{"compound": "splitting of chemisorbed NH3 into adsorbed NH2 and a hydrogen adatom on Al-terminated RuAl(100)", "method": "rev-vdW-DF2", "remark": "not checked against measurements", "reaction energy for separately adsorbed reactants and products [eV]": -0.37}